At the PET-OMat-S (machine-learned potential) level, the (001) surface of YFeF6 (Fm-3m) (12.3 Å film) shows a surface energy σ of 0.58 J m⁻².
According to r²SCAN, the (110) surface of TiNiCuAl (F-43m) (6.2 Å film) has a surface energy σ of 2.03 J m⁻².
At the TM level, a neutral lanthanum vacancy (V_La) in YLa₂MgN (P4/mmm) (supercell of 30 atoms) shows an electronic DOS in a window of about ±0.4 eV centered on the Fermi energy of 0.846 states/eV per atom.
At the HSE level, Ti6In2N (P4/mmm) shows an electronic DOS in a window of about ±0.4 eV centered on the Fermi energy of 0.772 states/eV per atom, a shear modulus (VRH average) of 56.42 GPa, a Hill Young's modulus EH of 149.4 GPa, a single-crystal elastic constant C11 of 205.0 GPa, a single-crystal elastic constant C12 of 130.5 GPa and a single-crystal elastic constant C13 of 109.8 GPa.
At the GGA-PBEsol level, an AlIn₄PAs₄(100) slab (I-4m2) (film 6.3 angstroms in thickness) shows an E_vac − E_VBM of 5.01 eV.
According to HSE, GaYN₂ (P3₁21) has a ΔHf of -1.06 eV per atom.
According to r²SCAN, Hg substituting for Al in MgZrRhAl (F-43m) (1 in 8) has a ΔE_sub of 1.36 eV.
According to r²SCAN, PbS₂ (Pnnm) has a calculated min. direct gap of 1.192 eV.
At the r²SCAN level, a GaIn₃AsSb₃(11-20) slab (R3m) (film 4.5 angstroms in thickness) shows a mean nearest-neighbour (NN) spacing of 2.655 Å, a distance between the top and bottom atomic planes of the slab of 3.070 Å and a shortest interatomic contact of 2.595 Å.
At the r²SCAN level, Ta6IrRh (Pm-3) shows an electronic DOS in a window of about ±0.4 eV centered on the Fermi energy of 0.536 states/eV per atom and a formation energy referenced to the Pm-3n phases of Ta₃Ir and Ta₃Rh of 0.845 meV per atom.
At the PET-MAD-S 1.6 (machine-learned potential) level, In₂Al₆As₆BiSb (Cm) shows a ΔHf of -0.38 eV per atom.
According to r²SCAN+rVV10, a neutral Co-on-Ga antisite (site 1 of 3) in MnCo3Ga2 (P-3m1) (36-atom cell, from the pure elements) has an energy of formation of 0.49 eV.
At the PET-OMat-S (machine-learned potential) level, Ni₅Fe₃Ir₆ (Amm2) shows a ΔHf of -0.01 eV per atom.
At the BEEF-vdW level, a SnCd₃K₂P₄(010) slab (Cm) (film 6.4 angstroms in thickness) shows a work function of 4.36 eV.
According to optB88-vdW, neutral antisite indium on the calcium sublattice (In_Ca) in Al₄InAu₃Ca₂ (P-4m2) (supercell of 30 atoms) has an electronic DOS in a window of about ±0.4 eV centered on the Fermi energy of 0.414 states/eV per atom.
As measured, Ti2CSn (MAX phase, P63/mmc) has a bulk modulus of 152 GPa. According to HSE12s, Ti₂CSn (C2/m) has a compression modulus of 148 GPa.